DFT results

formula & space group & method & result \\
\hline
AuNiSr₂P₂ & P6̄m2 & DFT-r2SCAN & bare conduction-electron plasma energy Ep 3.53 eV; lowest of the three principal unscreened plasma energies 0.33 eV; lowest-energy plasmon 13.52 eV; fraction of incident sunlight absorbed by an opaque specimen 58 %; luminous transmittance of a 10 nm thick film 44 %; hyperbolic bandwidth 0.23 eV \\
IrSrNaCl₆ & P3̄1c & r²SCAN+rVV10 & E_above_hull 72 meV atom⁻¹; atomization energy per atom 3.79 eV atom⁻¹; crystallographic density Dx 3.76 g/cm^3; ΔHf (incl. SOC) -1.731 eV atom⁻¹ \\
AgY₅S₄ & C2/m & DFT-HSE06 & calculated bandgap energy 0.00 eV \\
Zr₂Y₂N₃ & C2/m & DFT-r2SCAN & second-order elastic constant C44 118 GPa; second-order elastic constant C55 102 GPa; second-order elastic constant C66 105 GPa; second-order elastic constant C15 42.0 GPa; second-order elastic constant C25 -1.8 GPa; second-order elastic constant C35 8.1 GPa \\
AlPdMgBa & R3m & DFT-r2SCAN & bare conduction-electron plasma energy Ep 4.39 eV; lowest of the three principal unscreened plasma energies 1.91 eV; lowest-energy plasmon 2.77 eV; width of the transparent window on the high-energy side of the plasmon 0.00 eV; −ε′/ε″ (633 nm) 1.2; fraction of incident sunlight absorbed by an opaque specimen 39 % \\
PtPdLa₂ & R3̄m & DFT-r2SCAN & volume-normalized absorption cross section of a small nanosphere in water (400–700 nm) 21 μm²/μm³; volume-normalized absorption cross section of a small nanosphere in water (700–1350 nm) 3.8 μm²/μm³ \\
PbCa₄S₅ & C2/m & DFT-r2SCAN & calculated bandgap energy 2.75 eV \\
MnCuP₂S₆ & C2 & r²SCAN+rVV10 & ΔEf -0.46 eV atom⁻¹ \\